First-principles data

* La4SSe5 in Immm, (100) surface, 8.6 Å film: PBEsol ionization energy 5.16 eV
* WCr in Pm3̄m, cubic: PBEsol volume 13.4 Å³/atom
* Nb4N5 in I4/m, (110) surface, 9.7 Å film: HSE06 (remark: doubtful: it includes the strain energy of another functional's geometry) surface energy 2.35 J/m2
* Ca₂Fe₂Ge₂N(010) in C2/m, monoclinic, 9.8 Å film: HSE06 density of states within about 0.2 eV of the Fermi level 0.285 states/eV per atom
* CrSbSe(001) in P2₁3, cubic, 9.4 Å film: PBEsol net magnetic moment 1.00 μB/atom
* InAl3N2P2 in P3m1: r²SCAN density of states within about 0.4 eV of the Fermi level 0.074 states/eV per atom
* SiTe2 in P21/c, sheet, 1 layer: rVV10 electron affinity 3.99 eV
* Ru3Ga2Al in Cmmm, (010) surface, 12.7 Å film: PBEsol+DMFT largest lasting moment of a d shell in the paramagnet 0.239 μB, largest instantaneous moment of a d shell 1.508 μB, mass enhancement of the quasiparticles 1.254
* Cu₃Al(101̄0) in P6₃/mmc, hexagonal, 8.9 Å film: HSE12s calculated band gap 0.00 eV
* ScZrNi₄Ga₂ in Amm2, orthorhombic: HSE06 density of states within about 0.4 eV of the Fermi level 0.486 states/eV per atom
* Fr₂NaAsBr₆ in Fm3̄m, cubic: PET-MAD-S 1.6+D3(BJ) (machine-learned potential) longitudinal speed of sound in a polycrystal 2.842 km/s, transverse speed of sound in a polycrystal 1.587 km/s, elastic Debye temperature 163.6 K
* Ca₄Zn₃In(100) in I4/mmm, tetragonal, 13.0 Å film: HSE06 (remark: doubtful: it includes the strain energy of another functional's geometry) surface energy 0.71 J/m2
* InMnF3 in Ama2, (100) surface, 8.1 Å film: HSE06 (remark: not the ground state) electron affinity 2.52 eV
* In₂Ga₂As₃Sb in Pmm2, orthorhombic, point defect Zn_Ga (next to 4 As), 1 in 8: PBEsol (remark: doubtful) substitution energy 0.37 eV
* zirconium tungstate in P3̄m1, trigonal, 2D slab, 1 layer: r2SCAN+D3(BJ) ionization energy 9.33 eV
* MgAuZn₂(100) in I4/mmm, tetragonal, 10.1 Å film: r2SCAN+SOC (remark: doubtful) work function 4.22 eV
* Na2H4AlO4Cl in P4/nmm, neutral Al-on-Na antisite, 48-atom cell: r²SCAN (remark: doubtful: the cell's symmetry or starting geometry may have kept it from a lower structure) calculated widest gap near the Fermi level 4.791 eV, calculated gap between filled and empty levels 0.000 eV
* Cs₂TeI₄ in I4/mmm, tetragonal: r²SCAN formation energy -1.24 eV/atom
* Ca3Cu2Zn2P4 in P-3m1, neutral Zn-on-Ca antisite (next to 6 Cu and 6 P), 33-atom cell, from the pure elements: HSE06 (remark: doubtful: it includes the strain energy of another functional's geometry) formation energy 3.31 eV
* LaAuCu2 in R3m: optPBE-vdW (remark: doubtful: it includes the strain energy of another functional's geometry) formation energy -0.39 eV/atom
* RuSeTe in P21/c, (010) surface, 12.3 Å film: optB86b-vdW calculated smallest direct gap 0.337 eV
* Sc₂Rh₄Pt₂B(101) in I4/mmm, tetragonal, 4.6 Å film: PBEsol work function 4.88 eV
* wurtzite cadmium(II) selenide, point defect Nb_Cd, 25% Nb: PBEsol+DMFT largest lasting moment of a d shell in the paramagnet 2.150 μB, largest instantaneous moment of a d shell 2.542 μB
* WPt₄(110) in I4/m, tetragonal, 13.2 Å film: PBEsol work function 5.13 eV
* ZrGe₂O₆ in C2/c, monoclinic: HSE06 calculated widest gap near the Fermi level 6.051 eV, calculated gap between filled and empty levels 6.051 eV
* Au₃Sn₂ in Fdd2, orthorhombic: PET-OMat-S (machine-learned potential) shear modulus (Hill average) 12.31 GPa, Young's modulus (Hill average) 35.16 GPa, Poisson's ratio (Hill average) 0.428, longitudinal speed of sound in a polycrystal 2.776 km/s, transverse speed of sound in a polycrystal 0.986 km/s, elastic Debye temperature 119.6 K
* SrAg₂Zn₂ in P4/nmm, tetragonal: PET-OMat-S (machine-learned potential) volume 22.5 Å³/atom
* TiNb₂Ru₆Al₃ in C2/m, monoclinic, point defect Ga_Al (site 2 of 2), 1 in 6: r²SCAN density of states within about 0.4 eV of the Fermi level 0.465 states/eV per atom
* CaZrGe₂O₇ in C2, monoclinic: WC mean electron effective mass 0.50 m_e
* CaLa2CoO6 in R-3, neutral Ca-on-La antisite, 30-atom cell: r²SCAN (remark: doubtful: the run may have ended in a false, metastable or unconverged electronic or spin state) density of states within about 0.4 eV of the Fermi level 0.314 states/eV per atom, spin polarisation near the Fermi level -99.22 %, largest spin moment on one atom 1.240 μB
* MgIn₆Sn₂(101̄0) in P3̄m1, trigonal, 9.0 Å film: LDA surface energy 0.45 J/m2
* Ba₂SrTaO₆(010) in C2/m, monoclinic, 6.0 Å film: HSE06 density of states within about 0.2 eV of the Fermi level 0.681 states/eV per atom